Computed values

a-Ta2O5 (4.7 OH/nm²), tetrakis(tert-butoxo)hafnium adsorbed, supercell area of 1.27 nm²
functional: r2SCAN+rVV10
remark: crowded by its periodic images; one patch of a glass that a learned potential made; the slab has a lower form
shortest oxygen–tantalum distance, from the molecule to the surface: 2.03 Å
shortest hafnium–oxygen distance, from the molecule to the surface: 2.12 Å
maximum Hf-O bond strain in the molecule on adsorption: 20 %
adsorbate net charge from Bader analysis: 0.14 e